According to r2SCAN+rVV10//rev-vdW-DF2, MoO<sub>2</sub>Br<sub>2</sub> adspecies on the Si termination of Mo<sub>5</sub>Si<sub>3</sub>(110) (remark: the same calculation in rev-vdW-DF2 missed its lab check) has an E<sub>ads</sub> (negative if bound) of -3.33 eV and a ΔE<sub>form</sub> (ref. Mo(s), HBr(g), H<sub>2</sub>O(g), H<sub>2</sub>(g)) of -3.80 eV.